Simulation summary

When Ni<sub>i</sub> in alpha-Al<sub>2</sub>O<sub>3</sub> (charge +3, spin 1/2, about Ci symmetry, nucleus: Al with 6 O at 1.82 to 2.06 Å, 3.72 Å from the atom with the most spin, mean of 2 alike) is calculated with DD-PBE0 on HSE06 geometries (remark: the isotropic part lacks core polarization), the isotropic hyperfine parameter a for ²⁷Al is 2.37 MHz and the ²⁷Al anisotropic hyperfine constant b (A∥ = a + 2b) is 0.89 MHz.